Al3Ag (space group P4/mmm), on the lattice of Ru3Ag | r2SCAN+SOC (remark: doubtful) | density of states within about 0.2 eV of the Fermi level 0.280 states/eV per atom | mean Fermi velocity 10.05 10⁵ m/s